Sr9Te2Se (C2/m) (on the lattice of Ba9Te2Se) was studied in PBEsol, where its near-Fermi-level density of states (DOS, window half-width ≈ 0.4 eV) equals 1.015 states/eV per atom.
zinc-blende boron phosphide (No. 216) (+1.5% shear strain between [001] and [110]) was studied in HSE06, where its computed band-gap energy equals 1.94 eV. In experiments on unstrained BP (adamantine, F-43m), the band gap is 2.0 eV (300 K).
Pb2Sn2HgS5 (No. 8) was studied in WC, where its computed band-gap energy equals 0.50 eV.
Within SevenNet-0 (machine-learned potential), Zr3Nb3Ir2 (No. 25) (remark: without LO-TO splitting) is found to have a highest-frequency Γ mode without LO–TO splitting of 229 1/cm.